We ran r2SCAN on Sr2NiSi [P21/m] (remark: the magnetic order is undecided) and found that its magnetization M is 0.01 Bohr magnetons per atom.
We ran r2SCAN+rVV10 on CaTi2O5 [#55] and found that its magnetization M is 0.00 Bohr magnetons per atom.
We ran r2SCAN on MgZr2O5 [#63] and found that its magnetization M is 0.00 Bohr magnetons per atom.
We ran r2SCAN+rVV10 on Sc3CuSi2 [#62] and found that its magnetization M is 0.00 Bohr magnetons per atom.
We ran B3LYP on KNbO3 (potassium niobate) [#221] and found that its magnetization M is 0.00 Bohr magnetons per atom.
When SrScO(BO3) [Pnma] is calculated with r2SCAN, the magnetization M is 0.00 Bohr magnetons per atom.
When wurtzite MgSe [P63mc] is calculated with r2SCAN, the magnetization M is 0.00 Bohr magnetons per atom.
We ran r2SCAN+rVV10 on benitoite-type BaSi4O9 and found that its magnetization M is 0.00 Bohr magnetons per atom.
We ran HSE06 on Bi2Al4O9 [#55] and found that its magnetization M is 0.00 Bohr magnetons per atom.
When Sn3MoO6 [#15] is calculated with r2SCAN+rVV10, the magnetization M is 0.00 Bohr magnetons per atom.
When YAl7N8 [#8] is calculated with HSE06, the magnetization M is 0.00 Bohr magnetons per atom.
We ran r2SCAN on Tl2CuAsO4 [#4] and found that its magnetization M is 0.00 Bohr magnetons per atom.